- half-Heusler HfPdSn [F-43m]: DFT (PBEsol) CBM effective mass 0.49 m0
- GeMgNa$_2$O$_4$ [C2/m]: mBJ CBM effective mass 0.51 m0
- zinc-blende gallium(III) nitride [F$\bar{4}$3m]: DFT (PBE) CBM effective mass 0.13 m0; vs experiment: electron mass = 0.15 m_e (zincblende)
- ordered CaMgAsI$_{0.5}$Br$_{0.5}$ [Pmm2], (1+1) SL: GLLB-SC CBM effective mass 0.26 m0
- ordered ZnS$_{0.5}$Te$_{0.25}$Se$_{0.25}$ [P$\bar{4}$m2], (1+1) SL: DFT (PBE) CBM effective mass 0.14 m0
- Cs2PtC2 [P-3m1]: DFT (PBE) CBM effective mass 0.34 m0
- silver tantalate (AgTaO$_3$) [R$\bar{3}$c]: DFT (PBE) CBM effective mass 0.48 m0
- ordered Cd$_{0.25}$Hg$_{0.25}$Zn$_{0.5}$S$_{0.5}$Se$_{0.5}$ [P3m1], (2+2) SL: DFT (PBEsol) CBM effective mass 0.07 m0
- CuO$_3$Ta [R$\bar{3}$c]: DFT-LDA CBM effective mass 0.55 m0
- ordered Hg$_{0.5}$Mg$_{0.5}$S [P6$_3$mc]: DFT (PBEsol) CBM effective mass 0.11 m0
- PbHgSe2 [P3m1]: DFT (PBEsol) CBM effective mass 0.12 m0
- ordered Mg$_{0.5}$Zn$_{0.25}$Cd$_{0.25}$Te [P$\bar{4}$m2], (3+3) SL: mBJ CBM effective mass 0.21 m0
- Sn2Ge2Se2TeS [Pm], 2 + 2 superlattice: r2SCAN+rVV10 (remark: doubtful) CBM effective mass 0.25 m0
- Cl$_3$CsIn [Fm$\bar{3}$m]: SCAN CBM effective mass 0.34 m0
- cubic cesium trichlorostannate [Pm$\bar{3}$m]: DFT (PBEsol) CBM effective mass 0.13 m0
- ordered Mg$_2$Si$_{0.5}$Ge$_{0.5}$ [P4/nmm], (2+2) SL: r2SCAN meta-GGA (remark: doubtful) CBM effective mass 0.25 m0